DFT results

formula  symmetry  case  method  remark  result
LaNiO3  R-3c  Sc substituting for Ni, 12.5% Sc  DFT-PBEsol  -  mean density of states in a window of roughly ±0.4 eV centred on E_F 0.303 states/eV per atom; electron spin polarization in an energy window around E_F -5.11 %; net spin magnetization integrated over the cell 0.956 μ_B; maximum site-projected spin moment 0.140 μ_B
Zn2OSe  I-42d, tetragonal  (110) surface, slab thickness = 7.2 Å  DFT-HSE06  -  calculated minimum direct band gap 2.434 eV
Mg4Zn4S7Se  Pm, monoclinic  Cl substitutional on S (site 5 of 7), 1 of 14 replaced  DFT-HSE06  doubtful  calculated largest gap near E_F 1.576 eV; calculated electronic gap between occupied and empty levels 0.399 eV; net spin magnetization integrated over the cell 1 μ_B; maximum site-projected spin moment 0.166 μ_B
CuFe2S3  Pnma  (010) surface, 9.6 Å film  DFT (LDA)  -  WF 5.12 eV